(10$\bar{1}$1) Ti$_{2}$PdCu$_{2}$Zn$_{2}$ surface (space group R$\bar{3}$m), film 7.2 angstroms in thickness
functional: PBEsol
electron work function: 3.89 eV

PtIn4 (space group P4/nbm), (101) surface, 6.4 Å film
functional: r2SCAN
electron work function: 4.19 eV

(100) W$_{3}$Al$_{8}$ surface (space group C2/m), film 8.9 angstroms in thickness
functional: HSE03
electron work function: 4.16 eV

V7Ru5 (space group Cmmm), (010) surface, 18.9 Å film
functional: HSE06
electron work function: 4.83 eV